Computed values

With HSE06@PBE, we obtain for an ultrathin sheet of W$_2$MoS$_6$ a calculated largest eigenvalue gap in the neighborhood of the Fermi level of 2.479 eV and a calculated ε(lowest unoccupied) − ε(highest occupied) of 2.479 eV.
Calculations on Ta$_3$CN$_2$(010) (space group Amm2) (slab thickness = 4.6 Å) with r²SCAN yield a mean density of states in a window of roughly ±0.2 eV centred on E$_F$ of 1.008 states/eV per atom.
Calculations on SrBaZr$_2$O$_6$ (space group P4/mmm) with MACE-MPA-0 (machine-learned potential) yield a cell volume per atom of 15.1 Å3/atom.
With LDA, we obtain for the (100) surface of TiNiSi (space group P4/nmm) (5.4 Å film) an E$_{vac}$ − E$_F$ of 4.13 eV.
With PBEsol, we obtain for Na(0001) (space group P6$_3$/mmc) (slab thickness = 6.2 Å) a film thickness t from the outermost nuclear positions of 2.988 angstrom.
Calculations on OsGa3 (space group P42/mnm) with PBEsol yield a cell volume per atom of 17.7 Å3/atom.
Calculations on the (11-20) surface of InGaN2 (space group P3m1) (5.0 Å film) with HSE06@PBE yield an IP of 6.12 eV.
Calculations on MgCdS2 (space group P3m1) with PBE0@PBE yield a calculated bandgap energy of 3.69 eV.
With PBE+D3, we obtain for the (100) surface of SrHBr (space group P4/nmm) (12.5 Å film) an IP of 5.43 eV.
With HSE06@PBE, we obtain for SiSe$_2$(110) (space group I-42d) (slab thickness = 6.3 Å) an IP of 6.78 eV.
With PBEsol, we obtain for the (010) surface of AlGa2As3 (space group Cmc21) (6.9 Å film) an IP of 5.15 eV.
Calculations on a neutral S vacancy (site 1 of 3) in TiSnS3Se (space group P3m1) (24-atom cell) with HSE06 yield a calculated ε(lowest unoccupied) − ε(highest occupied) of 0.000 eV, a total magnetic moment per cell of 2 μB and a max. atomic spin moment m$_s$ of 0.635 μB.
With PBE, we obtain for Ba$_8$Bi$_2$AsP (space group Amm2) a cell volume per atom of 41.7 Å3/atom.
With SevenNet-l3i5 (machine-learned potential), we obtain for a Be-for-B substitution ($\mathrm{Be_{B}}$) in chalcopyrite CuBS$_2$ (1 in every 8 substituted) a substitution energy E$_{sub}$ of -1.26 eV.
Calculations on Ta substituting for Mo in MoCo2 (space group I41/amd) (under -1.2% of biaxial strain in the (001) plane, 1 in 8) with PBEsol yield a substitution energy E$_{sub}$ of -0.77 eV.
Calculations on 4Hc-TaSe2 (space group P63mc) with LDA (remark: doubtful) yield a mean density of states in a window of roughly ±0.4 eV centred on E$_F$ of 0.662 states/eV per atom.